BaMg2Ge2 (space group I4/mmm), (100) surface, 6.9 Å film | DFT-LDA (remark: doubtful: it includes the strain energy of another functional's geometry) | surface energy: 1.10 J/m2
TiTaMo₄ (space group Cmmm), (010) slab, 4.8 Å slab | PET-OMat-S (machine-learned potential) | surface energy: 3.42 J/m2